DFT results

Within harmonic transition-state theory on RPBE//rev-vdW-DF2, the reaction Al(CH3CH(CH2)CH3)3I* + Cu* → Al(CH3CH(CH2)CH3)2I* + Cu(CH3CH(CH2)CH3)* on Al/Cu-terminated η2-CuAl(001) (axes b < c < a) (remark: DFT didn't follow the whole path) is found to have a log10 of the forward reaction rate per site in s⁻¹ at unit coverages and 200 °C of 4.8, a log10 of the forward reaction rate per site in s⁻¹ at unit coverages and 300 °C of 6.2, a log10 of the forward reaction rate per site in s⁻¹ at unit coverages and 400 °C of 7.1 and a 300 °C reverse rate constant per site at unit coverages, log10(k/s⁻¹) of 0.5. Within r²SCAN, a cobalt substitutional on tantalum (CoTa) in Ta5N6 [P6_3/mcm, No. 193] (energetically preferred site among the inequivalent ones) (remark: not checked against measurements; the ideal crystal is unstable in this method) is found to have a solution energy of Co relative to bulk Co and bulk Ta of 0.90 eV. Ca on Ga's site next to Mg on Ga's site in wurtzite GaN [P63mc] (in its lowest form at each charge) was studied in HSE06 (remark: not checked against measurements), where its relaxation volume in charge state 0 equals 14.3 Å³, its slope of the defect formation energy versus biaxial strain in the (001) plane (tensile positive) for charge state 0 equals -336 meV/%, its lowest slope of formation energy vs. tensile strain among defect orientations, uniaxial stress along [100], charge 0 equals -117 meV/% and its strain sensitivity of the defect formation energy under [100] uniaxial tensile stress, signed maximum over orientations (q = 0) equals -111 meV/%. Intact adsorbed SiMe2(NMe2)2 on hydroxylated anatase TiO2(001) at a terminal OH coverage of 4.7 nm⁻² (adsorbed at a surface density of 0.78 × 10¹⁴ per cm²) was studied in r²SCAN on r²SCAN+rVV10 geometries (remark: the real surface's full reconstruction is left out; at best metastable, as a reacted form is lower), where its ΔE_vac relative to the adsorbate-free surface equals -0.79 eV. Within RPBE//rev-vdW-DF2, CH3CHI adsorbed on Mo(110) precovered with 5.3 Br per nm² (1.12 nm² cell) (remark: the same calculation in rev-vdW-DF2 missed its lab check on clean surfaces; an adsorbed state may be short-lived) is found to have a ΔEf (vs. CH4(g), HI(g), H2(g)) of 3.94 eV. an antipolar Pbca Hf0.5Zr0.5O2 (211) slab in vacuum (5 cation layers) (indexed with a = 10.0 Å, b = 5.2 Å, c = 5.1 Å, alternating Hf/Zr planes, +1.5% in-plane biaxial strain, unpassivated) was studied in r²SCAN+rVV10 (remark: not checked against measurements), where its E_bulk(parent crystal, same strain) − E_bulk(monoclinic P21/c, unstrained) equals 40.5 meV per cation. Calcium at an interstitial site (Ca_i) in Ta4N5 [I4/m, No. 87] was studied in r²SCAN (remark: not checked against measurements), where its heat of solution of Ca from bulk calcium equals 0.29 eV. Within PBE0-D3(BJ)/SMD//B3LYP-D4, the aqueous SiH(GeH3)2-OH + HF + H3O⁺ reaction (Si–O cleavage, SiGe cluster model) (3 more waters included explicitly, 1 mol dm⁻³ etchant with its components already associated, proceeds associatively) (remark: this method missed its lab check; the change with temperature is unreliable) is found to have a log₁₀(k_TST/s⁻¹) per bond (80 °C, [preassociated etchant] = 1 M) of 4.4. Within HSE06 on r²SCAN geometries, a Ga atom (neighbours O at 1.83, 1.84, 1.86 and 1.91 Å; nearest metal In at 3.02 Å; 5.27 Å from the defect) at an O vacancy holding one H (charge 0; as H on metal; the missing O was bonded to 1 In and 2 Zn; nearest metals Zn at 1.5 Å, Zn at 2.2 Å, In at 2.3 Å, Ga at 3.0 Å and Zn at 3.4 Å) in amorphous InGaZnO4 of low density (5.53 g/cm³) (remark: not checked against measurements; a learned potential made the glass; it may ionize in a larger cell; this method's Ga and In couplings were 30 to 70% too small in two measured radicals; the isotropic part lacks core polarization; this form is never the stable one in HSE06) is found to have an isotropic hyperfine coupling a_iso of gallium-69 of 45.2 MHz, a smallest-magnitude principal value of the ⁶⁹Ga hyperfine tensor of 43.0 MHz, a ⁶⁹Ga hyperfine principal value (intermediate in magnitude) of 43.0 MHz and a largest-magnitude principal value of the ⁶⁹Ga hyperfine tensor of 49.6 MHz. Within PBEsol, sulfur at the coincidence-lattice interface between the (111) face of Cu and the (110) face of W (area per solute 1.11 nm², surface cell ratio 10:8, relative rotation 5.3°, residual W strain -0.3% / -2.3%) (remark: the same calculation in r2SCAN missed its lab check; an idealized interface, with no sites tried inside the W; the conductor would break within itself first) is found to have a Rice-Wang change in cleavage work per impurity atom (negative when embrittling), impurity left on the W side of the cleaved interface of -3.09 eV. Within harmonic transition-state theory on r²SCAN+rVV10//rev-vdW-DF2, the dissociation of SiH2OCH3* into SiHOCH3* and H* on the Si-terminated HfSi(210) surface (lattice parameters b < c < a) (remark: the same calculation in rev-vdW-DF2 missed its lab check on barriers) is found to have a log₁₀ of the forward rate constant kf (s⁻¹) at 200 °C of 10.4, a log₁₀ of the forward rate constant kf (s⁻¹) at 300 °C of 10.9, a log₁₀ of the forward rate constant kf (s⁻¹) at 400 °C of 11.3 and a 300 °C reverse rate constant per site at unit coverages, log10(k/s⁻¹) of 11.7. Within PBEsol, Na-doped tetragonal (P42/nmc) Hf0.5Zr0.5O2 with Na on 6.25% of cation sites and compensating vacancies on 4.69% of O sites (fully relaxed, single Hf15Zr15Na2O61 SQS) (remark: not checked against measurements; the tetragonal cell is distorted, and is tetragonal only on average) is found to have an average high-frequency dielectric constant ε∞ of 5.16.